DFT results

TS1 (WO₂(OH)-OWO₂OH + HBr, W–O cleavage, WO₃ cluster model, aq.) (3 further explicit waters, etchant at 1 mol/L, its parts already together, a path on which the metal first binds the new group; at this point: W-Br forms) was studied in B3LYP-D4/C-PCM, where its length of the W–O bond to the leaving group equals 2.027 angstrom, its abs(ν_imag) equals 43 cm-1, its W···Br distance for the bond being formed equals 3.795 angstrom and its attack angle relative to the bond to the leaving group equals 53 degrees.
Within ωB97X-D3(BJ), gaseous WO2Me2 (name: dimethyldioxotungsten) is found to have a distance between the central W atom and a coordinating O atom of 1.699 angstrom, a distance between the central W atom and a coordinating C atom of 2.110 angstrom, a θ_C-W-C of 112 degrees, a C-W-O bond angle of 109 degrees and a θ_O-W-O of 110 degrees.
gaseous WOBr4⁺ (doublet, rearranged, cation of: tetrabromooxotungsten) was studied in ωB97X-D3(BJ), where its W-O internuclear distance equals 1.651 angstrom and its shortest W–Br interatomic distance equals 2.345 angstrom.
Within ωB97X-D3(BJ), gaseous W(O)Me (name: methyloxotungsten) is found to have a W-O internuclear distance of 1.688 angstrom, a W-C internuclear distance of 2.136 angstrom and a C-W-O bond angle of 127 degrees.
gaseous WOBr⁻ (triplet, anion of: bromooxotungsten) was studied in ωB97X-D3(BJ) (remark: a ground state's spin is unsure), where its W-O internuclear distance equals 1.714 angstrom, its W-Br internuclear distance equals 2.541 angstrom and its Br-W-O bond angle equals 157 degrees.